Sc3Au2Ga4 (C2/m, monoclinic)
functional: HSE12s
calculated band gap Eg: 0.00 eV

Y4Ag2InGa (R-3m), (11-20) surface, 12.8 Å film
functional: r2SCAN+D3(BJ)-ATM
calculated band gap Eg: 0.00 eV

CoCr2Te4 (C2/m, monoclinic), (001) facet, 11.6-Å-thick slab
functional: HSE12
calculated band gap Eg: 0.00 eV

MgFeNi2C (P4/mmm, tetragonal)
functional: HSE06 hybrid DFT
calculated band gap Eg: 0.00 eV